Calculated properties

Q: What does GGA-PBEsol give for the (11-20) surface of SrHfSb2 [R-3m] (4.2 Å film)?
A: The calculated minimum direct band gap is 0.868 eV.

Q: What does GGA-PBEsol give for orthorhombic NpPd5Al2 [Fmmm]?
A: The a-axis lattice constant is 5.826 Å, the cell parameter along the b axis is 5.828 Å and the c-axis length is 14.73 Å.